Crystal; Space group; System; Method; Smallest principal plasma frequency ħω_p [eV]; Ratio of the second-largest to the largest principal plasma energy; R(633 nm) [%]; Plasmonic FOM (−Re ε/Im ε) at 633 nm; CIE L*; a*
Er3Ni2Al2Si2; Amm2; wavelength: 633, thickness: 10; PBEsol; 2.63; 0.97; 53; 0.00; 77; -1